Task: estimate the r²SCAN result for a neutral oxygen vacancy (V_O) (site 4 of 4) in Sr4RuFe3O12 (P4/mmm) (vs. pure elements, 40 atoms/cell).
Answer: formation energy 2.9 eV

Q: What does r²SCAN give for Pb substituting for Bi in Nb3Bi (Pm-3n) (1 in 8)?
A: The substitution energy is 0.2 eV.

Task: estimate the r²SCAN result for SrAg2Al2 (P4/nmm).
Answer: atomic volume 22 Å3/atom

Task: estimate the r2SCAN+rVV10 result for Zr7TaHg8 (C2/m) (two solute atoms far from each other) (remark: doubtful: it includes the strain energy of another functional's geometry).
Answer: defect pairing energy (negative when pairing is favourable) -0.030 eV

Experimentally, undoped CdSiAs2 (I-42d) has a band gap of 1.6 eV.
Task: estimate the mBEEF result for Ru substituting for Si in chalcopyrite CdSiAs2 (I-42d) (1 in 8).
Answer: calculated largest Eg near the Fermi energy 0.588 eV and calculated occupied-unoccupied gap 0.588 eV

Q: What does r2SCAN+SOC give for a neutral barium vacancy (V_Ba) in Ba2Cu4SnGe3 (P-4m2) (vs. pure elements, 30 atoms/cell) (remark: doubtful: it includes the strain energy of another functional's geometry)?
A: The formation energy is 3.7 eV.

Q: What does r²SCAN give for a neutral native lanthanum interstitial (La_i) in La2Pt2Pd4B (I4/mmm) (simulation box of 36 atoms)?
A: The average DOS within approximately ±0.4 eV of the Fermi level is 0.366 states/eV per atom.

Q: What does r²SCAN give for the (100) RuWO5 surface (Pmma) (3.8 Å thick film)?
A: The surface energy γ is 0.7 J m⁻².

Q: What does PBEsol give for a neutral Ga vacancy (5-fold site) in Sc3In3Ga2N8 (Cm) (48-atom cell) (remark: doubtful: the moment doesn't fit the electron count, so bands are partly filled on this k-mesh)?
A: The total magnetization of the cell is 1.6 μB and the largest local spin magnetic moment μ_spin is 0.176 μB.

Task: estimate the HSE06 result for a neutral boron antisite on the phosphorus site (B_P) (site 3 of 6) in Ga2B2P3Sb (P1) (simulation box of 32 atoms).
Answer: calculated occupied-unoccupied gap 0.000 eV

In the lab, CeO2 (Fm-3m) shows a formation enthalpy of -1089 kJ/mol (fluorite, 298 K).
Q: What does PBEsol give for ceria (cerium dioxide)?
A: The E_f is -3.5 eV atom⁻¹.

Task: estimate the HSE06 result for the (11-20) BaMgCu2 surface (P6_3/mmc) (9.0 Å thick film).
Answer: calculated energy band gap 0.0 eV